DFT results

formula	space group	case	theory	AMSET input static dielectric constant ε_0	ħω_po [meV]
NaInSn2	P212121	temperature: 300, bands: hse06, carriers: electrons, doping: 19	phonons at Γ and the response to a field (r2SCAN+rVV10)	26.4	11